Computed values

## amorphous Ga2O3, O atom (bonded to 4 Ga; to 3 Ga without the defect; 3.15 Å from the defect) at an O vacancy holding two H (charge +2; as one H on metal and a hydroxyl; the missing O was bonded to 3 Ga; nearest metals Ga at 1.9 Å, Ga at 2.3 Å, Ga at 2.5 Å, Ga at 2.7 Å and Ga at 2.9 Å)
r2SCAN meta-GGA results
remark: such values missed their lab check; a learned potential made the glass
C_Q(¹⁷O): -2.01 MHz
electric-field-gradient (EFG) asymmetry η: 0.84

## polar orthorhombic (Pca21) ZrO2 with Ga on 6.25% of the cation sites and compensating vacancies on 1.56% of the O sites, clamped to the polar phase's (111) plane at +1% biaxial strain, in its own lowest orientation, one quasi-random Zr30Ga2O63 cell
r2SCAN meta-GGA results
remark: not checked against measurements
smallest pseudocubic lattice constant: 5.074 Å
b_pc (a_pc ≤ b_pc ≤ c_pc): 5.099 Å
max(a_pc, b_pc, c_pc): 5.308 Å

## hydroxylated (001) face of anatase-phase TiO2 bearing 4.7 terminal OH groups per square nanometer, I atom (bonded to Hf, and to Ti of the surface; one of 3 alike) of intact adsorbed HfI4, 0.78 nm⁻² coverage
HSE06 ΔSCF on r2SCAN+rVV10 geometries results
remark: its lab check passed, but had no case like this; the real surface's full reconstruction is left out
I 3d5/2 core ionization energy (relative to the vacuum level of the surface with no adsorbate, calibrated using one experimental peak): 624.82 eV

## Si2N2O (disilicon dinitride oxide) (Cmc2_1, #36), vanadium replacing silicon, charge 0, spin 1/2, about C1 symmetry, nucleus: Si with 1 O at 1.62 Å and 3 N at 1.71 to 1.73 Å, 3.07 Å from the atom with the most spin
PBEsol on HSE06 geometries results
Voronoi spin population of the atom: 0.004 electrons

## dissociation step *CH3OH → *CH3 + *OH on Cl/Ru(0001) with 5.9 Cl atoms per nm² already on the surface, slab cell with a surface area of 1.02 nm²
optB88-vdW//rev-vdW-DF2 results
remark: not checked against measurements
energy change of the surface reaction, each species adsorbed on its own: -0.05 eV

## amorphous Ga-Zn oxide (Ga:Zn = 5:1), O atom (bonded to 2 Ga and 1 Zn; 3.30 Å from the defect) at interstitial H (charge -1; as a hydroxyl; nearest metals Ga at 2.4 Å, Ga at 2.6 Å, Zn at 2.7 Å, Ga at 3.0 Å and Ga at 3.2 Å)
HSE06 on r2SCAN geometries results
remark: such values missed their lab check; a learned potential made the glass; metals trap two of the electrons; includes a lasting rearrangement of the glass
C_Q(¹⁷O): 5.52 MHz

## gas-phase dissociation Mg(OH)(hfac)⁻ → Mg(hfac) + OH⁻, hfac: hexafluoroacetylacetonato
ωB97M-V//ωB97X-D3(BJ) results
remark: not checked against measurements
dissociation energy at 0 K: 5.14 eV

## amorphous Si2N2O with one added Rh atom, total charge 0, sample mean over the set of cells
r2SCAN+rVV10 on r2SCAN geometries results
remark: not checked against measurements; a learned potential made the glass; the guest binds to a flaw of the glass in some cells; a lower path may be missing
effective migration barrier over 10 Å, measured from the lowest site: 2.41 eV

## reactant complex of the gas-phase abstraction Ni(EtCp)2 + CH3 → Ni(cyclo[C(CHCH3)CHCHCHCH])(EtCp) + CH4, calculated as a doublet
ωB97X-D3(BJ) results
interatomic distance R(C-H) for the bond cleaved during the reaction: 1.10 Å
MBO of the C–H bond that breaks in the reaction: 0.93
C–H distance (bond formed in the reaction): 2.62 Å
Mayer bond order for the carbon–hydrogen bond established in the course of the reaction: 0.00

## amorphous Ni48Al12O40, melt-quenched, begun with parallel moments, atoms at rest, two spin channels in parallel
LDA + Kubo-Greenwood on PBEsol geometries results
remark: the same calculation in PBEsol missed its lab check on glasses; spin mixing could raise it; the true value may be far higher, owing to localization; functionals differ widely on it; its elements have begun to separate, so it may depend on the cell's size; a learned potential made the glass
residual resistivity ρ_0: 374 μΩ-cm

## amorphous Ga-Zn oxide (Ga:Zn = 1:2), O atom (bonded to 2 Ga and 1 Zn at 1.84 to 1.98 Å), defect-free, quenched sample 7
HSE06 on r2SCAN geometries results
remark: such values missed their lab check; a learned potential made the glass
C_Q(¹⁷O): 4.92 MHz

## near-interface O interstitial at HfO2 on GaN(0001), 3.3 Å into the GaN from interface 1, the Ga face, (0001), of GaN against HfO2, bonded to 4 Ga at charge +2, bonded to 2 Ga + 1 N at charge 0, Fermi level at the VBM of GaN, against O2 molecules
HISS results
remark: one site in one model; includes a wider rearrangement of the stack; the defect moves or rebonds away from this site; not checked against measurements
formation energy of the defect with charge q = +2: -2.07 eV
formation energy of the defect with charge q = +1: -0.30 eV